Nb₂Se₅ (Pmmn) by DFT-HSE06 → theoretical energy gap 0.00 eV